The recoil ejection of Cl from the surface of initially clean Mo(110) with 10.7 Cl atoms added per nm² (T = 0 K, cell area A = 0.84 nm², E_recoil = 3.488 eV, outward and ⊥ surface, outermost Cl bound to 1 surface Mo, single trajectory) was studied in r²SCAN molecular dynamics, where its E_⊥(Cl) at t = 13.78 fs equals 2.81 eV, its E_⊥(Cl) at t = 25.92 fs equals 2.14 eV, its E_⊥(Cl) at t = 43 fs equals 1.49 eV, its E_⊥(Cl) at t = 63.5 fs equals 1.04 eV, its E_⊥(Cl) at t = 83.49 fs equals 0.80 eV and its E_⊥(Cl) at t = 110.01 fs equals 0.67 eV.